Q: What does DFT (r2SCAN) give for PrTl2(151) surface (space group Cmmm)?
A: The E_surf is 0.77 J m⁻².

Q: What does r2SCAN+rVV10 give for chalcopyrite CuBS2?
A: The D_calc is 4.13 g/cm^3, the energy above the convex hull of competing phases is -23 meV atom⁻¹ and the atomisation energy per atom is 4.60 eV per atom.

Q: What does hybrid DFT (HSE06) give for Ba3ZnO4 (space group Pnma)?
A: The calculated smallest direct gap is 4.36 eV, the calculated Eg (with SOC) is 4.36 eV, the D_calc is 6.27 g/cm^3 and the energy above the convex hull of competing phases is 96 meV atom⁻¹.

Task: estimate the r2SCAN+rVV10 result for Zn3MnS4(11-20) surface (space group P3m1).
Answer: E_surf 0.66 J m⁻²